r2SCAN meta-GGA predicts that Am$_4$O$_4$S$_3$ in Amm2, #38 has a nearest-neighbour S–S distance of 2.15 Å, a minimum Am–O interatomic distance of 2.28 Å and a minimum Am–S interatomic distance of 2.93 Å.